First-principles data

hybrid DFT (HSE06) run on m-zirconium oxide, O-site S (S_O), charge +3, spin 1/2, on the O site with 3 Zr at a mean 2.09 Å, about C1 symmetry, nucleus: Zr with 6 O at 2.03 to 2.30 Å and 1 S at 2.98 Å, 2.98 Å from the atom with the most spin (remark: this charge is never the stable one) finished: quadrupole coupling eQVzz/h of ⁹¹Zr = -62.8 MHz, field-gradient asymmetry η = 0.63, net spin on the atom (in its Voronoi cell) = 0.025 electrons, net s spin on the atom (in its PAW sphere) = 0.001 electrons, net p spin on the atom (in its PAW sphere) = 0.002 electrons, net d spin on the atom (in its PAW sphere) = 0.006 electrons
hybrid DFT (HSE06) run on ordered Hf0.5Zr0.5O2 [Pc], N–N defect pair (N_O–N_O), polar orthorhombic phase, Hf and Zr in alternate (001) planes, charge -1, spin 1/2, on the O site with 2 Hf and 1 Zr at a mean 2.11 Å and the O site with 2 Hf and 2 Zr at a mean 2.19 Å, about C1 symmetry, nucleus: Zr with 5 O at 2.06 to 2.29 Å and 2 N at 2.09 to 2.21 Å, 2.21 Å from the atom with the most spin (remark: this charge is never the stable one; the sign means little, as η is near 1) finished: quadrupole coupling eQVzz/h of ⁹¹Zr = 23.5 MHz, field-gradient asymmetry η = 0.93